Simulation summary

## Ti3S in R-3c
hybrid DFT (HSE06) results
B_0: 133 GPa

## ordered PbGe0.75Sn0.25 in P3m1
DFT (PBEsol) results
B_0: 38 GPa

## ScRuGa in P-62m
PET-OMat-S (machine-learned potential) results
B_0: 133 GPa

## RuCuAl4 in P4/mcc
DFT (PBEsol) results
B_0: 91 GPa

## Al3PO7 in R3m
BEEF-vdW results
B_0: 169 GPa

## KBC in P-6m2
PET-OMat-S (machine-learned potential) results
B_0: 115 GPa

## SrMgLa2 in Fm-3m
DFT (PBEsol) results
B_0: 27 GPa

## Ta2Ni2Ga in Cmmm
DFT (PBEsol) results
B_0: 206 GPa

## LiFeZr2O6 in R3
Hartree-Fock results
B_0: 155 GPa

## K4CuP2S8 in P-1
MACE-MPA-0+D3(BJ) (machine-learned potential) results
B_0: 18 GPa

## ordered Sc0.5Ga0.25Al0.25N in P4/mmm
PET-OMat-S+D3(BJ) (machine-learned potential) results
B_0: 209 GPa

## ordered MgSi0.5Ge0.5As2 in I-4
PET-OMat-S (machine-learned potential) results
B_0: 54 GPa